Calculated properties

According to transition-state theory on rev-vdW-DF2//r²SCAN+rVV10, the reaction BCl3 → BCl2* + Cl* on bare (100)-oriented Ge surface reconstructed into a p(2×2) pattern of tilted dimers (in-plane cell area 1.28 nm², pressure of the gas 10 Pa) (remark: this method missed its lab check on sticking probabilities; a by-product's leaving isn't counted; a lower path may exist; no saddle was found; the adsorbed molecule has a nearly broken bond; the product can fall back, so it assumes a further step that takes 1 s) has a log10(net TOF / s⁻¹) at 150 °C, without competing reactions of -0.3, a log10(net TOF / s⁻¹) at 250 °C, without competing reactions of -2.5, a log10(net TOF / s⁻¹) at 350 °C, without competing reactions of -3.9 and a log10(net TOF / s⁻¹) at 450 °C, without competing reactions of -5.0.